Calculated properties

spinel Y2ZnSe4
functional: DFT-HSE06
calculated bandgap energy: 1.08 eV

SrMg7Zn24O32 (space group P1, No. 1)
functional: r²SCANh
atomic volume: 11.9 Å3/atom

(101)-oriented KSrBiWO6 surface (space group P4_2/nnm, No. 134)
functional: DFT-r2SCAN
surface formation energy: 0.60 J/m^2

K3Ca2SbO6 (space group C2/m, No. 12)
functional: r²SCAN+rVV10
enthalpy of formation: -2.33 eV atom⁻¹

Ti3GaC (space group Cmcm)
functional: DFT-r2SCAN
bulk modulus B0: 157 GPa

MnRu6Si5 (space group Cmmm, No. 65)
functional: DFT-r2SCAN
elongation of the Wulff polyhedron: 1
Wulff shape flatness: 1.04
average surface energy of the equilibrium crystal shape: 1.93 J/m^2
formation energy ΔEf for a 5 nm crystallite: -0.436 eV atom⁻¹
particle sphericity from the Wulff construction: 0.93

Sr2La2O5 (space group Cmce, No. 64)
functional: DFT-r2SCAN
atomic volume: 15.9 Å3/atom

AgCuZnSnTe4 (space group I-4, No. 82)
functional: DFT-HSE06
calculated Eg^dir: 0.66 eV
calculated E_gap with SO coupling: 0.40 eV